DFT results

DFT-PBEsol predicts that neutral interstitial N in Al1 Ga1 In1 N3 in P3m1, No. 156 (supercell size: 24 atoms) has a largest shift of a host atom of 0.676 Å.